Relaxed structures from a DFT study of the reaction Si2H6(g) → SiH3* + SiH3* (dissociative adsorption) at two atoms of one trimer (bare As and bare As) on clean InAs(111)B-2×2

They can include metastable forms and reference structures, such as a clean host or a free molecule. Learned potentials proposed many of the starting structures, and made any amorphous part.

A slab (As48H24In36Si2), relaxed in r2SCAN+rVV10 with the first 45 atoms held:
110
Lattice="14.8993 0 0 7.4496 12.9031 0 0 0 30" pbc="T T F"
H 3.526 0.086 6
H 5.761 1.204 6
H 13.061 3.011 6
H 10.976 4.388 6
H 13.211 5.505 6
H 5.611 7.312 6
H 18.425 8.689 6
H 5.761 9.806 6
H 13.061 11.613 6
As 4.966 0 6.51
As 12.416 4.301 6.51
As 4.966 8.602 6.51
H 12.416 0 7.4
H 1.242 2.151 7.4
H 8.691 2.151 7.4
H 4.966 4.301 7.4
H 8.691 6.452 7.4
H 16.141 6.452 7.4
H 12.416 8.602 7.4
H 8.691 10.753 7.4
H 16.141 10.753 7.4
In 4.966 0 9.15
In 12.416 0 9.15
In 1.242 2.151 9.15
In 8.691 2.151 9.15
In 4.966 4.301 9.15
In 12.416 4.301 9.15
In 8.691 6.452 9.15
In 16.141 6.452 9.15
In 4.966 8.602 9.15
In 12.416 8.602 9.15
In 8.691 10.753 9.15
In 16.141 10.753 9.15
As 0 0 10.028
As 7.45 0 10.028
As 3.725 2.151 10.028
As 11.175 2.151 10.028
As 7.45 4.301 10.028
As 14.899 4.301 10.028
As 3.725 6.452 10.028
As 11.175 6.452 10.028
As 7.45 8.602 10.028
As 14.899 8.602 10.028
As 11.175 10.753 10.028
As 18.624 10.753 10.028
In 14.809 0.006 12.628
In 7.363 4.301 12.628
In 14.809 8.598 12.628
In 7.428 0 12.704
In 11.246 2.103 12.658
In 3.788 2.204 12.659
In 14.88 4.301 12.709
In 3.788 6.399 12.658
In 11.246 6.501 12.659
In 7.432 8.6 12.704
In 11.238 10.706 12.658
In 18.689 10.8 12.657
As 2.476 0.003 13.182
As 9.931 4.301 13.183
As 17.375 8.6 13.179
As 9.938 0.002 13.593
As 2.487 4.302 13.616
As 9.941 8.6 13.601
As 13.673 2.148 13.681
As 6.221 2.155 13.663
As 6.22 6.446 13.662
As 13.674 6.454 13.678
As 13.672 10.745 13.662
As 6.225 10.758 13.655
In 2.48 0.004 15.717
In 9.937 4.299 15.717
In 17.381 8.601 15.713
In 10.143 -0.001 16.282
In 6.101 2.336 16.34
In 2.692 4.304 16.316
In 6.095 6.265 16.338
In 10.147 8.597 16.294
In 13.55 10.563 16.338
In 21.005 10.937 16.328
In 13.547 1.962 16.366
In 13.556 6.635 16.362
As 1.307 2.038 16.904
As 8.753 2.258 16.876
As 12.284 4.302 16.913
As 8.749 6.341 16.872
As 16.213 6.571 16.903
As 19.741 8.607 16.875
As 16.207 10.649 16.868
As 8.759 10.856 16.874
As 12.291 12.898 16.879
As 4.954 4.299 17.624
As 12.397 8.604 17.624
As 19.84 12.886 17.613
As 9.173 5.549 19.147
As 18.847 8.644 19.149
As 16.69 9.892 19.143
As 9.23 11.627 19.147
As 1.793 1.216 19.161
As 9.184 3.053 19.15
As 11.331 4.311 19.169
As 16.691 7.4 19.163
As 11.393 12.867 19.151
H 16.242 4.251 19.727
H 14.172 5.467 19.78
H 13.472 1.848 19.964
Si 15.051 4.557 20.565
Si 13.915 2.599 21.169
H 15.502 5.272 21.785
H 14.808 1.726 21.975
H 12.722 2.939 21.987

A slab (As48H24In36Si2), relaxed in r2SCAN+rVV10 with the first 45 atoms held:
110
Lattice="14.8993 0 0 7.4496 12.9031 0 0 0 30" pbc="T T F"
H 3.526 0.086 6
H 5.761 1.204 6
H 13.061 3.011 6
H 10.976 4.388 6
H 13.211 5.505 6
H 5.611 7.312 6
H 18.425 8.689 6
H 5.761 9.806 6
H 13.061 11.613 6
As 4.966 0 6.51
As 12.416 4.301 6.51
As 4.966 8.602 6.51
H 12.416 0 7.4
H 1.242 2.151 7.4
H 8.691 2.151 7.4
H 4.966 4.301 7.4
H 8.691 6.452 7.4
H 16.141 6.452 7.4
H 12.416 8.602 7.4
H 8.691 10.753 7.4
H 16.141 10.753 7.4
In 4.966 0 9.15
In 12.416 0 9.15
In 1.242 2.151 9.15
In 8.691 2.151 9.15
In 4.966 4.301 9.15
In 12.416 4.301 9.15
In 8.691 6.452 9.15
In 16.141 6.452 9.15
In 4.966 8.602 9.15
In 12.416 8.602 9.15
In 8.691 10.753 9.15
In 16.141 10.753 9.15
As 0 0 10.028
As 7.45 0 10.028
As 3.725 2.151 10.028
As 11.175 2.151 10.028
As 7.45 4.301 10.028
As 14.899 4.301 10.028
As 3.725 6.452 10.028
As 11.175 6.452 10.028
As 7.45 8.602 10.028
As 14.899 8.602 10.028
As 11.175 10.753 10.028
As 18.624 10.753 10.028
In 14.812 0.003 12.628
In 7.361 4.299 12.628
In 14.808 8.604 12.628
In 7.428 0 12.705
In 11.24 2.102 12.659
In 3.793 2.202 12.659
In 14.882 4.304 12.704
In 3.789 6.404 12.658
In 11.24 6.5 12.659
In 7.433 8.598 12.703
In 11.241 10.705 12.659
In 18.687 10.803 12.658
As 2.479 0.002 13.185
As 9.927 4.3 13.186
As 17.375 8.603 13.183
As 9.936 0.001 13.603
As 2.49 4.301 13.605
As 9.94 8.603 13.603
As 13.673 2.15 13.662
As 6.224 2.154 13.671
As 6.221 6.446 13.664
As 13.672 6.457 13.666
As 13.672 10.749 13.67
As 6.225 10.753 13.653
In 2.485 0.004 15.72
In 9.931 4.299 15.722
In 17.378 8.603 15.718
In 13.557 1.973 16.338
In 2.696 4.303 16.3
In 6.097 6.266 16.341
In 13.551 6.636 16.344
In 10.146 8.606 16.297
In 13.551 10.567 16.35
In 21.008 10.922 16.325
In 17.589 12.9 16.297
In 6.104 2.334 16.352
As 1.309 2.044 16.891
As 8.761 2.261 16.902
As 12.286 4.303 16.898
As 8.751 6.347 16.873
As 16.205 6.561 16.884
As 19.732 8.599 16.891
As 16.206 10.641 16.896
As 8.758 10.866 16.886
As 12.286 12.901 16.898
As 4.951 4.302 17.62
As 12.399 8.599 17.62
As 19.86 12.893 17.577
As 9.202 5.571 19.148
As 1.769 1.253 19.162
As 9.213 3.077 19.17
As 11.366 4.337 19.165
As 16.666 7.345 19.157
As 18.823 8.595 19.162
As 16.669 9.841 19.165
As 9.206 11.66 19.16
As 11.369 12.9 19.169
H 13.528 2.003 19.968
H 10.341 0.176 20.203
H 19.533 11.45 20.633
Si 18.908 12.71 21.11
Si 13.057 1.509 21.29
H 14.233 0.989 22.037
H 12.497 2.66 22.045
H 18.341 12.465 22.464

A slab (As48H24In36Si2), relaxed in r2SCAN+rVV10 with the first 45 atoms held:
110
Lattice="14.8993 0 0 7.4496 12.9031 0 0 0 30" pbc="T T F"
H 3.526 0.086 6
H 5.761 1.204 6
H 13.061 3.011 6
H 10.976 4.388 6
H 13.211 5.505 6
H 5.611 7.312 6
H 18.425 8.689 6
H 5.761 9.806 6
H 13.061 11.613 6
As 4.966 0 6.51
As 12.416 4.301 6.51
As 4.966 8.602 6.51
H 12.416 0 7.4
H 1.242 2.151 7.4
H 8.691 2.151 7.4
H 4.966 4.301 7.4
H 8.691 6.452 7.4
H 16.141 6.452 7.4
H 12.416 8.602 7.4
H 8.691 10.753 7.4
H 16.141 10.753 7.4
In 4.966 0 9.15
In 12.416 0 9.15
In 1.242 2.151 9.15
In 8.691 2.151 9.15
In 4.966 4.301 9.15
In 12.416 4.301 9.15
In 8.691 6.452 9.15
In 16.141 6.452 9.15
In 4.966 8.602 9.15
In 12.416 8.602 9.15
In 8.691 10.753 9.15
In 16.141 10.753 9.15
As 0 0 10.028
As 7.45 0 10.028
As 3.725 2.151 10.028
As 11.175 2.151 10.028
As 7.45 4.301 10.028
As 14.899 4.301 10.028
As 3.725 6.452 10.028
As 11.175 6.452 10.028
As 7.45 8.602 10.028
As 14.899 8.602 10.028
As 11.175 10.753 10.028
As 18.624 10.753 10.028
In 14.811 0.002 12.628
In 7.361 4.299 12.628
In 14.809 8.603 12.628
In 7.428 0 12.706
In 11.24 2.101 12.659
In 3.793 2.201 12.659
In 14.881 4.303 12.704
In 3.789 6.403 12.658
In 11.24 6.499 12.659
In 7.432 8.598 12.703
In 11.241 10.705 12.658
In 18.688 10.803 12.659
As 2.478 0.001 13.184
As 9.927 4.299 13.186
As 17.375 8.603 13.183
As 9.936 0 13.605
As 2.49 4.301 13.603
As 9.94 8.603 13.601
As 13.673 2.15 13.665
As 6.224 2.154 13.67
As 6.221 6.446 13.663
As 13.672 6.456 13.665
As 13.672 10.748 13.669
As 6.225 10.753 13.656
In 2.483 0.004 15.719
In 9.934 4.296 15.722
In 17.379 8.606 15.718
In 13.559 1.977 16.342
In 2.698 4.302 16.297
In 6.097 6.267 16.34
In 13.55 6.635 16.343
In 10.147 8.605 16.295
In 13.55 10.567 16.348
In 21.009 10.923 16.33
In 17.589 12.901 16.3
In 6.107 2.336 16.35
As 4.838 0 16.893
As 1.31 2.044 16.893
As 8.761 2.262 16.905
As 12.285 4.305 16.903
As 8.752 6.348 16.868
As 16.205 6.559 16.877
As 19.733 8.599 16.893
As 16.204 10.641 16.897
As 8.76 10.865 16.886
As 4.951 4.302 17.619
As 12.399 8.599 17.619
As 19.861 12.895 17.579
As 9.2 5.578 19.145
As 1.771 1.251 19.163
As 9.208 3.084 19.172
As 11.362 4.343 19.171
As 16.662 7.338 19.151
As 18.817 8.589 19.163
As 16.662 9.833 19.165
As 9.214 11.657 19.16
As 11.375 12.9 19.164
H 13.472 1.977 20.002
H 10.256 0.192 20.139
H 19.419 11.446 20.602
Si 18.795 12.708 21.073
Si 12.966 1.479 21.309
H 14.119 0.924 22.068
H 12.416 2.63 22.07
H 18.188 12.454 22.409
